Simulation summary

r2SCAN predicts that ScRh₂NiB [P4/mmm, tetragonal] (+3% (110) biaxial strain) has an out-of-plane strain normal to (110) of -2.143 %. r2SCAN gives Ruddlesden–Popper Sr₄Ti₃O₁₀ (-1.6% (110) biaxial strain) an out-of-plane strain normal to (110) of 1.007 %. PBEsol predicts that Y₂O₂Te [I4/mmm, tetragonal] (-1.6% (110) biaxial strain) has an out-of-plane strain normal to (110) of 0.864 %. r2SCAN predicts that ordered Hf₀.₅Ti₁.₅MoPt [I4mm, tetragonal] (+2.4% (110) biaxial strain) has an out-of-plane strain normal to (110) of -2.373 %. r2SCAN gives B₂NP [P4̄m2, tetragonal] (-1.2% (110) biaxial strain) an out-of-plane strain normal to (110) of 0.513 %. r2SCAN predicts that TiWCu [P4/nmm, tetragonal] (+3.6% (110) biaxial strain) has an out-of-plane strain normal to (110) of -2.744 %. r2SCAN predicts that AgIr7 [P4/mmm] (-1% biaxial strain in the (110) plane) has an out-of-plane strain normal to (110) of 0.807 %. r2SCAN predicts that GaAl₂N₃ [P4/nmm, tetragonal] (+2.4% (110) biaxial strain) has an out-of-plane strain normal to (110) of -1.897 %. r2SCAN gives Ga₄As₂BiP [I4̄, tetragonal] (+1.6% (110) biaxial strain) an out-of-plane strain normal to (110) of -0.768 %.